DFT results

When neutral interstitial hydrogen in Y₈GeAs₃Te₃ [R3̄m] (30-atom supercell, referenced to the pure elements) is calculated with r2SCAN+SOC (remark: doubtful: it includes the strain energy of another functional's geometry), the defect formation energy is -0.59 eV. We ran HISS+SOC on a ScHfRuCo(110) slab [F4̄3m] (slab thickness = 4.4 Å) and found that its work function is 3.84 eV.